Computed values

HSE06 gives a B2NP(11-20) slab (#156) (5.8 Å film) a calculated minimum direct band gap of 1.829 eV.

PBE predicts that Ga replacing Si (Ga_{Si}) (site 4 of 6) in GeSi11 (#1) (1 in 33) (remark: doubtful: the k-points may have missed a band edge, or a crossing of bands) has a calculated maximum bandgap in the neighbourhood of the Fermi energy of 0.525 eV and a calculated highest occupied to lowest unoccupied eigenvalue gap of 0.000 eV.